Simulation summary

MnAl$_{6}$C$_{4}$ in P$\bar{3}$m1, (10$\bar{1}$0)-oriented surface by r2SCAN => surface energy 1.48 J/m²
TaWCN in Pmm2, (102)-oriented surface by r2SCAN => surface energy 3.50 J/m²
RaPtH3 in C2/c, (11-1) surface by r2SCAN+rVV10 => surface energy 0.49 J/m²
Sc$_{2}$GaAl in Fm$\bar{3}$m, (311)-oriented surface by r2SCAN+rVV10 => surface energy 1.63 J/m²